Simulation summary

## Mg2Rh5NiB2 (space group P4/mbm), neutral Ni vacancy, 40-atom cell
r2SCAN+rVV10 results
remark: doubtful
net spin moment of the cell: 3.878 μB

## ordered Cs₀.₈K₀.₂H(11-20) (space group R-3m), film thickness 8.6 Å
GAM results
electron affinity: 0.95 eV